DFT results

Task: estimate the PBE+D3 result for MgZn2O3 (#186).
Answer: mean atomic volume 12.1 Å³/atom